DFT results

orthorhombic PtZn₃ (space group Pmmn, orthorhombic), Pt-site Au, 1 out of 8 by DFT-HSE06 => ΔE_sub 1.15 eV
tetragonal CoPTa₄ (space group P4/mcc, tetragonal), P-site C, 1 out of 4 by BEEF-vdW => ΔE_sub 2.31 eV
monoclinic Cd₃Mg₂Se₂Te₃ (space group Cm, monoclinic), Te-site Br (site 2 of 3), 1 out of 9 by DFT-HSE06 (remark: doubtful: it includes the strain energy of another functional's geometry) => ΔE_sub 0.92 eV
orthorhombic La₅SbSi₂ (space group Fmmm, orthorhombic), Si-site Ga, 1 out of 8 by DFT-r2SCAN (remark: doubtful: it includes the strain energy of another functional's geometry) => ΔE_sub 0.29 eV
cubic K₂O₆SnTa (space group Fm3̄m, cubic), Sn-site Sb, 1 out of 4 by DFT-HSE06 => ΔE_sub -1.93 eV
tetragonal Al₃NbRh₂ (space group P4/mmm, tetragonal), Al-site Sn (8-fold site), 1 out of 12 by DFT-r2SCAN => ΔE_sub 2.34 eV
tetragonal Al₂Ru (space group I4/mmm, tetragonal), Ru-site Si, 1 out of 9 by DFT-HSE06 => ΔE_sub 5.01 eV
orthorhombic BCuSSe (space group I2₁2₁2₁, orthorhombic), B-site Ga, 1 out of 10 by DFT (LDA) (remark: doubtful: it includes the strain energy of another functional's geometry) => ΔE_sub -0.55 eV